DFT results

Within r²SCANh, Ba3YbTa2O9 (barium ytterbium tantalum oxide) (P-3m1) (treated as non-magnetic) is found to have a heat of formation of -3.35 eV/atom.

SrBe3O4 (strontium beryllium oxide) (P-62c) (treated as non-magnetic) was studied in DFT-PBE, where its heat of formation equals -2.75 eV/atom.